Calculated properties

We ran PBEsol on B2 TaMo (cell parameters taken from MoW) and found that its mean distance to the nearest neighbour is 2.720 Å and its mean distance from the Ta site to its 8 nearest neighbours is 2.720 Å.

When MgHg6S7 (space group R3m, no. 160) is calculated with PET-OMAD-S (machine-learned potential), the formation energy is -0.36 eV per atom.

When BaAl2B2O7 (space group Cmcm, no. 63) is calculated with r2SCAN, the formation energy is -3.11 eV per atom.

We ran r2SCAN on SrTi3O7 (space group P2_1/m, no. 11) (-2% strain applied along the [100] axis) and found that its volume is 12.1 Å³ per atom.

When ordered Ba0.25Ca0.75S (space group Cmmm, no. 65) is calculated with PBEsol, the bulk modulus is 57 GPa.

When TaRuCoGa (space group P-43m, no. 215) is calculated with MACE-MPA-0 (machine-learned potential), the bulk modulus is 258 GPa.

When UPSe (space group P4/nmm, no. 129) (+2.4% strain applied along the [001] axis) is calculated with HSE06, the density of states within about 0.2 eV of the Fermi level is 0.320 states/eV per atom, the spin polarisation near the Fermi level is 64.74 % and the largest spin moment on one atom is 2.371 μB. As measured, unstrained UPSe (ZrSiS type, P4/nmm) has an ordered moment of 1.4 μB (for U).

When CGa4I6O (space group R3m, no. 160) (under 1 GPa) is calculated with rVV10, the theoretical smallest direct gap is 1.030 eV.